Computed values

Formula  Space group  Case  Functional  Bulk modulus B [GPa]  experiment
Nb3N2  R-3c  -  r2SCAN meta-GGA  287  -
Mn2Si3O8  P-4  -  r2SCAN+U  54  -
HfIr12In3B2  P-4m2  -  r2SCAN meta-GGA  277  -
ReIrB2  P-6m2  non-spin-polarized  r2SCAN meta-GGA  349  -
Zr2Os3Zn  P6_3/mmc  -  r2SCAN meta-GGA  227  -
CsK2Si2NH4F20  P2_1  -  r2SCAN meta-GGA  9  -
Cs4MnCl6  R-3c  -  r2SCAN+U+rVV10  18  -
orthorhombic iron diselenide  -  -  r2SCAN meta-GGA  125  bulk modulus = 121.6 GPa (marcasite type (ferroselite), single crystal, 298 K, second-order Birch-Murnaghan fit to 46 GPa, X-ray diffraction under pressure)
Th2OsTe  P63/mmc  -  r2SCAN+rVV10  93  -
α-beryllium sulfate  -  -  r2SCAN meta-GGA  36  -
Ir2FeGa  Cmcm  -  r2SCAN meta-GGA  253  -
Ta3CN  P3m1  -  r2SCAN meta-GGA  289  -
NiPdCu  I4mm  -  r2SCAN meta-GGA  174  -
Na2FeIrO6  P2_1/c  -  r2SCAN+U  100  -
MnGeO4  I41md  -  r2SCAN meta-GGA  254  -
TiNb2Al  F-43m  -  r2SCAN meta-GGA  152  -
Ag2MnSnTe4  I-42m  -  r2SCAN+rVV10  44  -
Be2AlNbN4  I-42m  -  r2SCAN+rVV10  194  -
NiGa  P2_13  -  r2SCAN meta-GGA  165  -
FeCrF7  I4/m  -  r2SCAN+U+rVV10  49  -
CaCoC  P4_2/mmc  -  r2SCAN meta-GGA  88  -
MgZnAlNbO6  R3  -  r2SCAN meta-GGA  207  -
cobalt tetrafluoride  P2_1/c  -  r2SCAN+U  20  -
Sb(BF4)F4  Cmcm  -  r2SCAN+rVV10  15  -